According to G0W0 from HSE06, cubic indium arsenide (F-43m) (start: HSE06) has a least direct gap by G0W0 from HSE06 of 0.51 eV and an excess of the least direct gap over the band gap by G0W0 from HSE06 of 0.00 eV. Experimentally, InAs (F-43m) has a band gap of 0.36 eV (sphalerite, at Γ).